formula & case & functional & remark & ¹⁷O quadrupole coupling constant (C_Q) [MHz] & η_Q \\
\hline
am-InGaZnO4 & O atom (bonded to 2 In, 1 Ga and 1 Zn; 2.82 Å from the defect) at an O vacancy holding two H (charge 0; as two H on metals; the missing O was bonded to 2 In and 1 Zn; nearest metals In at 2.0 Å, In at 2.4 Å, Zn at 3.2 Å, Ga at 3.3 Å and Ga at 3.6 Å) & DFT-r2SCAN & such values missed their lab check; a learned potential made the glass & 1.93 & 0.55 \\